Calculated properties

r2SCAN+rVV10 with HSE06 band edges run on cubic BeS (110) on a cubic MgAl2O4 (110) substrate finished: valence band offset Ev(film) − Ev(substrate) = 2.05 eV, conduction band offset Ec(film) − Ec(substrate) = -1.14 eV